Computed values

With TPSSh, we obtain for RbKCa2P2 (P4mm) (in the unit cell of RbKCa2As2) a theoretical minimum direct band gap of 2.212 eV.
With PBEsol, we obtain for CdZn5SSe5 (Cm) (+3.6% shear deformation between [001] and [010]) a theoretical minimum direct band gap of 1.116 eV.
Calculations on CsInTe2 (I-4m2) with SG4 yield a theoretical minimum direct band gap of 0.760 eV.
With r2SCAN, we obtain for Na2CdSTe (P3m1) (+1.12% shear deformation between [1-100] and [0001]) a theoretical minimum direct band gap of 1.895 eV.
With HSE06, we obtain for KNa2ZnH5 (Immm) a theoretical minimum direct band gap of 2.951 eV.
Calculations on CuInGa4Se8 (P-42m) with HSE06 yield a theoretical minimum direct band gap of 1.441 eV.
Calculations on KRhSe2 (R-3m) with DD-r2SCANH yield a theoretical minimum direct band gap of 1.747 eV.
Calculations on AuS (C2/m) (-2.25% biaxial strain in the (100) plane, other dimensions held) with AM05 yield a theoretical minimum direct band gap of 1.365 eV.